When a surface Ir atom (bonded to 9 Ir, and to 2 C of the adsorbate; 0.2 Å above the adsorbate-free surface's top heavy atom; one of 2 alike) beside reacted MgCp2 (split into C5H5Mg (on Ir) and C5H5 (on Ir)) on bare Ir(111) (coverage 0.98 per nm²) is calculated with r2SCAN+rVV10 (remark: other products may be lower), the shortest Ir–Ir bond is 2.71 Å, the maximum Ir–Ir bond length is 2.82 Å, the length of the shortest iridium–carbon bond to the adsorbate is 2.19 Å and the longest Ir–C(ads) bond length is 2.21 Å.